DFT results

HSE06 predicts that the Mg-Ir-Ga compound Mg2Ir3Ga (No. 166) has a calculated energy gap of 0.0 eV.
TM gives CoPt6Al (P4/mmm) a total magnetic moment per atom of 0.0 μ_B/atom.
HISS predicts that He (No. 225) has an effective mass of electrons of 1.09 m0.
SevenNet-l3i5 (machine-learned potential) gives the Y-Pt-Ni-Ga compound YPt2NiGa4 (No. 166) (remark: without LO-TO splitting) a top zone-centre optical mode of 186 cm^-1.
PET-OMat-S (machine-learned potential) gives W4IrPt3 (Fmm2) a G_Hill of 154.8 GPa, a Young's modulus (Voigt–Reuss–Hill average) of 394.5 GPa, a polycrystalline Poisson's ratio ν (Hill average) of 0.275, a speed of sound (longitudinal, polycrystalline) of 4.949 km s⁻¹, a transverse wave speed cT in a polycrystalline solid of 2.759 km s⁻¹ and a θD^el of 367.2 K.
PBEsol predicts that 1T-PdTe2 (+1.5% shear, axes [0001] and [1-100]) has a DOS within ~0.2 eV of EF of 0.494 states/eV per atom, a mean Fermi velocity ⟨vF⟩ of 6.366 10⁵ m/s, a strain energy of 0.316 meV atom⁻¹ and a τ_shear of 0.357 GPa.
PET-OMat-S (machine-learned potential) predicts that the Mn-Ir-Ni-Ga compound Mn2IrNi3Ga2 (No. 115) has a mean atomic volume of 13 Å^3/atom.
r2SCAN gives Ba2Ca2LiZn (Amm2) a calculated energy gap of 0.0 eV.
PBEsol predicts that the indium gallium aluminum arsenide In2Ga3AlAs6 (No. 21) ((001)-plane biaxial strain: -1.5%) has a calculated energy gap of 0.3 eV.
rigid-ion Morse (force field) predicts that MgZn2O3 (P3m1) (+1.2% uniaxial strain along [11-20]) has a mean atomic volume of 12 Å^3/atom.
optB88-vdW gives the rubidium hafnium sulfide Rb4HfS4 (No. 121) a calculated energy gap of 2.2 eV.
r2SCAN+rVV10 gives Ge2SiC (R-3m) (at 1 GPa) an a-axis length of 3.714 Å, a cell parameter along the c axis of 35.44 Å, a D_calc of 4.361 g/cm3, a nearest-neighbor distance averaged over all atoms of 2.132 Å, a smallest first-neighbour distance of germanium of 1.935 Å and a longest Ge–X distance (X = first-shell neighbor) of 2.364 Å.